compound & case & functional & remark & result \\
\hline
(101) surface of α-cristobalite SiO2 with 4.9 Q³ silanols/nm² & band of the Si-O stretch of O bonded to Si and Ta (mixed with the Ta-O stretch of O bonded to Si and Ta; one mode per cell) at the reacting site after the step Ta-O-H* + HfCl4 → Ta-O-HfCl3* + HCl (earlier: TaCl5 binds at O-H and loses Cl as HCl, then H2O replaces the grafted group's Cl with OH, releasing HCl (four times)), 1.6 nm² cell & GGA-PBEsol & such values missed their lab check in r2SCAN+rVV10; the product may have lower forms & harmonic frequency ω 1015 1/cm \\
cubic Sc2O3 & complex formed by the H interstitial and the H interstitial, charge 0, C1 symmetry, local vibrational mode: the 3rd highest of 4, mainly a rattling of the whole H2 molecule & PBEsol at r2SCAN's lattice & the structure may be metastable in r2SCAN & harmonic frequency ω 859 1/cm \\
Si(110) covered with hydrogen except at the reacting site & band of the umbrella of SiH3 bonded to Si (mixed with the umbrella of SiH3 bonded to Ge; one mode per cell) at the reacting site after the step Si2H6(g) → SiH3* + SiH3* (at two bonded surface atoms (bare Si and bare Ge)), 1.3 nm² cell & rev-vdW-DF2 & the product may have lower forms & harmonic frequency ω 847 1/cm \\
GaN & complex formed by Mn replacing Ga and S replacing N, charge +1, Cs symmetry, local vibrational mode: the 2nd highest of 3, in a phonon gap & PBEsol at r2SCAN's lattice & its lab check passed, but had no case like this & harmonic frequency ω 383 1/cm \\
amorphous InGaZnO4 surface model (OH coverage = 6.9 nm⁻²) & band of the O-H stretch of OH bonded to Ga and Ti (one mode per cell) at the reacting site after the step O-H* + TiCl4 → O-TiCl3* + HCl, 1.2 nm² cell & r2SCAN+rVV10 & such values missed their lab check in r2SCAN+rVV10; one small patch, and a learned potential made the glass; the product may have lower forms & harmonic frequency ω 3686 1/cm; ν_anh (Morse estimate) 3493 1/cm; vibrational wavenumber in the harmonic approximation with hydrogen exchanged for deuterium 2683 1/cm \\
cubic diamond (C) & N interstitial, charge 0, C2v symmetry, local vibrational mode: the 2nd highest of 2 & r²SCAN & - & harmonic frequency ω 1467 1/cm; ν̃_harm (¹⁴N → ¹⁵N at the defect's N) 1442 1/cm \\
clean Rh(111) surface & band of the symmetric Rh-Si stretch of Si bonded to three Rh (one mode per cell) at the reacting site after the step SiH3* → SiH2* + H* (earlier: SiH4 dissociates at its bond to H), 1.0 nm² cell & r2SCAN+rVV10 & such values missed their lab check in r2SCAN+rVV10; two H had left the Si atom beforehand, which the equation doesn't show; the product may have lower forms & harmonic frequency ω 390 1/cm; vibrational wavenumber in the harmonic approximation with hydrogen exchanged for deuterium 390 1/cm \\
alpha-quartz GeO2 & complex formed by Al replacing Ge and N replacing O, charge +1, C1 symmetry, local vibrational mode: the 3rd highest of 5 found about its light atoms, in a phonon gap & RPBE at r2SCAN's lattice & its lab check passed, but had no case like this & harmonic frequency ω 405 1/cm \\